Computed values

Formula  System  Method  Remark  Si 2p3/2 core-electron binding energy (CEBE) from the adsorbate-free substrate's vacuum level on a scale anchored to one measured line [eV]  Si 2p3/2 relative binding energy (substrate line set to zero) [eV]  Initial-state contribution to the substrate-referenced silicon 2p3/2 binding-energy shift [eV]  Final-state (screening) contribution to the Si 2p3/2 binding energy shift from the substrate line [eV]
hydroxylated α-cristobalite SiO2(101) (single silanols, 4.9 OH/nm²)  surface Si atom (bonded to 3 O, and to N of the adsorbate; 1.4 Å below the adsorbate-free surface's top heavy atom) beside the adsorbed product of the step OH* + aniline → NHPh* + H2O, coverage 0.61 × 10¹⁴ cm⁻²  r2SCAN ΔSCF on r2SCAN+rVV10 geometries  its lab check passed, but had no case like this; the product may have lower forms  108.25  -0.39  -0.18  -0.21